r2SCAN+rVV10 run on cesium mercury chloride (CsHgCl3) (Pnma) finished: density = 4.80 g/cm³, cohesive energy = 2.59 eV/atom
r2SCAN+rVV10 run on cesium lithium yttrium iodide (Cs2LiYI6) (Fm-3m) finished: density = 4.47 g/cm³, energy above competing phases = 1 meV/atom, cohesive energy = 3.30 eV/atom
r²SCAN run on lithium copper oxide (LiCuO2) (P42/mmc) finished: density = 4.36 g/cm³, cohesive energy = 4.00 eV/atom
r²SCAN run on BaSrCaN2 (P3m1) finished: density = 4.44 g/cm³, cohesive energy = 3.73 eV/atom
r2SCAN+rVV10 run on IO2 (iodine dioxide) (P21/c) finished: density = 5.56 g/cm³, energy above competing phases = 12 meV/atom, cohesive energy = 2.64 eV/atom; vs experimental value: density = 4.97 g/cm³
r2SCAN+U run on CrVF5 (C2/c) finished: density = 3.59 g/cm³, energy above competing phases = 50 meV/atom
r2SCAN+U run on orthorhombic perovskite CaCrO3 finished: density = 4.44 g/cm³
r²SCAN run on lead cadmium fluoride (PbCdF4) (P4/mmm) finished: density = 7.30 g/cm³, energy above competing phases = 21 meV/atom, cohesive energy = 3.74 eV/atom
r²SCAN run on Ni5O4(AsO4)2 (C2/m) finished: density = 5.27 g/cm³, energy above competing phases = 37 meV/atom, cohesive energy = 4.47 eV/atom, states at Fermi level = 0.24 per eV per atom
r²SCAN run on calcium cadmium manganese oxide (CaCd4Mn2O8) (Immm) finished: density = 6.21 g/cm³, cohesive energy = 4.12 eV/atom
r²SCAN run on RbCrF3 (P3121) finished: density = 4.27 g/cm³, energy above competing phases = 56 meV/atom, cohesive energy = 4.25 eV/atom
r²SCAN run on intermetallic CaHg2 (P6/mmm) finished: density = 9.69 g/cm³, energy above competing phases = -36 meV/atom, cohesive energy = 1.53 eV/atom, states at Fermi level = 0.43 per eV per atom
GGA-PBE run on Cs2CrO4 (Cmcm), no spin finished: density = 3.78 g/cm³, cohesive energy = 4.61 eV/atom; vs experimental value: Cs2CrO4 (Pnma): density = 4.23 g/cm³ (298 K)
r2SCAN+rVV10 run on YNi2Ge2 (I4/mmm) finished: density = 7.42 g/cm³, energy above competing phases = -54 meV/atom, cohesive energy = 5.19 eV/atom, states at Fermi level = 0.60 per eV per atom
r2SCAN+rVV10 run on FeBr3 (iron(III) bromide) (R-3c) finished: density = 4.89 g/cm³, energy above competing phases = 63 meV/atom, cohesive energy = 2.96 eV/atom; vs experimental value: FeBr3 (R-3): cohesive energy = 2.64 eV per atom (heats of formation); FeBr3 (hexagonal, R-3): density = 4.5 g/cm³
r2SCAN+rVV10 run on lanthanum scandium selenide (LaScSe3) (Pnma) finished: density = 5.46 g/cm³, energy above competing phases = -22 meV/atom, cohesive energy = 5.50 eV/atom
r²SCAN run on magnesium manganese arsenide (MgMn3As2) (P4/nmm) finished: density = 5.66 g/cm³, energy above competing phases = 37 meV/atom, cohesive energy = 3.28 eV/atom, states at Fermi level = 0.31 per eV per atom
r²SCAN run on Gd4Si2Bi (I-42d) finished: density = 7.93 g/cm³, energy above competing phases = 60 meV/atom, cohesive energy = 4.77 eV/atom, states at Fermi level = 0.47 per eV per atom
GGA-PBE run on yttrium ruthenium phosphide (YRu2P2) (I4/mmm) finished: density = 7.44 g/cm³, energy above competing phases = -37 meV/atom, cohesive energy = 5.98 eV/atom, states at Fermi level = 0.40 per eV per atom
r2SCAN+rVV10 run on cesium rhodium oxide (Cs2RhO3) (Immm) finished: density = 5.50 g/cm³, cohesive energy = 3.87 eV/atom, states at Fermi level = 0.273 per eV per atom
r2SCAN+D4 run on BF3 (P63/m) finished: density = 2.25 g/cm³, energy above competing phases = 9 meV/atom; vs experimental value: BF3 (phase not stated): density = 1.87 g/cm³ (143 K, solid, relative density)
r²SCAN run on intermetallic Na2Au2In (R-3m) finished: density = 8.95 g/cm³, cohesive energy = 2.57 eV/atom, states at Fermi level = 0.35 per eV per atom
r2SCAN+U+rVV10 run on manganese tungsten chloride (MnW2Cl8) (P2/m) finished: density = 4.48 g/cm³, energy above competing phases = 40 meV/atom
r²SCAN run on molybdenum manganese boride (Mo3Mn3B8) (Pmm2) finished: density = 7.21 g/cm³, energy above competing phases = 26 meV/atom, cohesive energy = 5.88 eV/atom, states at Fermi level = 0.33 per eV per atom
r2SCAN+U run on Pb8BeMn8O11(BO3)7 (P1) finished: density = 6.47 g/cm³, energy above competing phases = 12 meV/atom
GGA-PBE run on Gd2CrS4 (I-42d) finished: density = 4.76 g/cm³, energy above competing phases = 97 meV/atom, cohesive energy = 4.97 eV/atom
r2SCAN+rVV10 run on silver bromide (AgBr9) (C2) finished: density = 4.63 g/cm³
r²SCAN run on Cs2TlRhF6 (Fm-3m) finished: density = 5.81 g/cm³, energy above competing phases = -41 meV/atom, cohesive energy = 3.83 eV/atom
r²SCAN run on intermetallic DyRh4In3 (P4/mmm) finished: density = 11.11 g/cm³, energy above competing phases = 23 meV/atom, states at Fermi level = 0.25 per eV per atom
r²SCAN run on cesium thallium bromide (CsTlBr3) (Fm-3m) finished: density = 4.80 g/cm³, energy above competing phases = 9 meV/atom, cohesive energy = 2.65 eV/atom
r²SCAN run on rubidium lithium chromium oxide (RbLiCrO4) (P31c) finished: density = 3.02 g/cm³, energy above competing phases = -11 meV/atom, cohesive energy = 4.61 eV/atom
r²SCAN run on Ba2OTe (P4/nmm) finished: density = 5.37 g/cm³, energy above competing phases = -46 meV/atom, cohesive energy = 4.78 eV/atom